| crystal | space group | case | functional | remark | result | experiment |
|---|---|---|---|---|---|---|
| PdNi4 | I4/mmm | (110) surface, 9.0 Å film | DFT (r2SCAN) | - | N(E) within ~0.2 eV of E_F 1.222 states/eV per atom; electron spin polarization in an energy window around E_F -73.83 %; largest atomic spin magnetic moment 0.940 μB | - |
| CaIn2Bi2 | P63/mmc | Mg substituting for Ca, 1 in 6 | hybrid DFT (HSE06) | - | theoretical ε(lowest unoccupied) − ε(highest occupied) 0.000 eV | - |
| TiSnS₄(010) slab | P2₁/c | 9.2 Å thick | HISS | - | IP 6.16 eV | - |
| Ca₂Pt₃Zn | R3̄m | neutral N interstitial, 24 atoms/cell | vdW-DF3-opt2 | - | N(E) within ~0.4 eV of E_F 0.361 states/eV per atom | - |
| PtIn₂(101) slab | I4/mcm | 6.4 Å thick | hybrid DFT (HSE06) | doubtful: it includes the strain energy of another functional's geometry | surface energy γ 0.83 J m⁻² | - |
| InCu₃O₂ | Ibam | neutral Cu vacancy defect (site 1 of 2), 36 atoms/cell | DFT (PBEsol) | - | N(E) within ~0.4 eV of E_F 0.233 states/eV per atom | - |
| Ag₇Al | C2/m | - | DFT (PBEsol) | - | N(E) within ~0.4 eV of E_F 0.285 states/eV per atom | - |
| chalcopyrite CdGeP2 | I-42d | Be substituting for Cd, 1 in 8 | hybrid DFT (HSE06) | - | theoretical largest gap near E_F 1.619 eV; theoretical ε(lowest unoccupied) − ε(highest occupied) 1.619 eV | undoped CdGeP2 (I-42d): band gap = 1.8 eV (0 K) |
| Zr4CoPd | P4/mcc | (101) surface, 8.2 Å film | r2SCAN+rVV10 | - | E_vac − E_F 3.60 eV | - |
| Pd₂AsTe(010) slab | P2₁/c | 9.7 Å thick | HSE12s | - | theoretical E_g 0.00 eV | - |
| Hf₂Co₂Au(100) slab | P4/mbm | 6.9 Å thick | HLE17 | - | E_vac − E_F 4.05 eV | - |
| Ru₃PtGeSi₃(110) slab | P4mm | 10.6 Å thick | r2SCAN+SOC | doubtful | N(E) within ~0.2 eV of E_F 0.307 states/eV per atom | - |
| Ca₂In₂Bi₃(001) slab | C2/m | 10.5 Å thick | hybrid DFT (HSE06) | - | N(E) within ~0.2 eV of E_F 0.345 states/eV per atom | - |
| Ta₈Pb | I4/mmm | - | r2SCAN+rVV10 | doubtful: the cell's symmetry or starting geometry may have kept it from a lower structure | N(E) within ~0.4 eV of E_F 0.883 states/eV per atom | - |
| BeCd₄SSe₄(112̄0) slab | R3m | 8.2 Å thick | DFT (PBEsol) | - | IP 5.82 eV | - |
| Y₅Bi₄S(001) slab | I4/m | 9.2 Å thick | r2SCAN+SOC | - | N(E) within ~0.2 eV of E_F 0.307 states/eV per atom | - |